Computed values

Ti (P6/mmm), (0001) surface, 4.7 Å film
functional: GGA-PBEsol
density of states within about 0.2 eV of the Fermi level: 1.746 states/eV per atom

monoclinic Ge$_{2}$SiN$_{4}$ (P2$_{1}$/m), (010) slab, 4.6 Å film
functional: GGA-PBEsol
electron affinity: 5.51 eV

tetragonal LaSbTe (P4/nmm), (100) slab, 11.1 Å film
functional: GGA-PBE
density of states within about 0.2 eV of the Fermi level: 0.477 states/eV per atom

rhombohedral Al$_{2}$CS (R3m), $\mathrm{N_{C}}$, under -3.6% of biaxial strain in the (0001) plane (on the ordered crystal's own axes), 1 in 7
functional: r²SCAN
calculated widest gap near the Fermi level: 1.224 eV
calculated gap between filled and empty levels: 0.000 eV